Simulation summary

The N–vacancy complex (N(P)–V(In)) in InP (charge -2, spin 1/2, about Cs symmetry, nucleus: In with 4 P at 2.53 to 2.60 Å, 6.37 Å from the atom with the most spin, mean of 2 alike) was studied in r²SCAN on HSE06 geometries (remark: the isotropic part lacks core polarization; in a test radical the isotropic part was over 25% off the all-electron value), where its isotropic part of the ¹¹⁵In hyperfine interaction equals 40.1 MHz and its axial component of the ¹¹⁵In hyperfine tensor, (A∥ − a_iso)/2 equals 4.40 MHz.